ScPtZn2 (Pmmn), (021) surface
functional: DFT-r2SCAN
surface energy: 1.30 J/m2